DFT results

compound & symmetry & method & net magnetization [μ_B/atom] \\
\hline
YHf2Zn9 & R-3m & r²SCAN & 0.1 \\
Cu3GeBr2F6 & C2/m & r2SCAN+U & 0.1 \\
VBrCl2 & P-1 & r2SCAN+U+rVV10 & 0.0 \\
TlGdSe4 & P4/nbm & r2SCAN+rVV10 & 0.0 \\
Fe4CoAl & P4/mmm & r²SCAN & 2.0 \\
Eu3Ge2As4 & P2_1/c & r2SCAN+rVV10 & 2.3 \\
Cs2NaWCl6 & Fm-3m & r2SCAN+U+rVV10 & 0.0 \\
Rb2NiPu3O12 & P-1 & r2SCAN+U & 0.3 \\
K4As3 & Cmcm & r2SCAN+rVV10 & 0.0 \\
NaCaFeF6 & P321 & r2SCAN+U & 0.6 \\
ScCoNiGa & F-43m & r²SCAN & 0.0 \\
Fe3GaAs & P-6m2 & r²SCAN & 1.5 \\
Ti3V2Ge3 & P6_3/mcm & r²SCAN & 0.0 \\
MnSn3Se4 & Cmmm & r2SCAN+rVV10 & 0.0 \\
Co(H2PO2)Cl·H2O & Pbca & r2SCAN+U+rVV10 & 0.0 \\
Ta6VPt & Pm-3 & r²SCAN & 0.0 \\
TiCoRhCu & Pmmm & r²SCAN & 0.2 \\
K2CuPu3O12 & C2/m & r²SCAN & 0.0 \\
Eu2SBr2 & R-3m & r2SCAN+rVV10 & 2.8 \\
Li2AgUCl8 & P-1 & r2SCAN+U & 0.1 \\
AgBiNpS4 & Imma & r2SCAN+rVV10 & 0.0 \\
W2Fe3Co & P6_3/mmc & r²SCAN & 1.6 \\
K2USnSe4 & P2/m & r2SCAN+rVV10 & 0.0 \\
Cu3(PO4)F3 & R3 & r2SCAN+U & 0.0 \\
Ag2MgMnO4 & P2/m & r2SCAN+U & 0.0 \\
K2SrNiF6 & Pmmn & r2SCAN+U & 0.0 \\
CuPuF6 & P-1 & r²SCAN & 0.4 \\
Sc2Mn3Fe & Cmcm & r²SCAN & 0.6 \\
KAgHF6 & P1 & r²SCAN & 0.0 \\
GdPdHg & P-62m & r²SCAN & 2.5 \\
Sc8Ga2Sn & C2/m & r²SCAN & 0.3 \\
CsAuAmSe3 & Cmcm & r2SCAN+rVV10 & 0.0 \\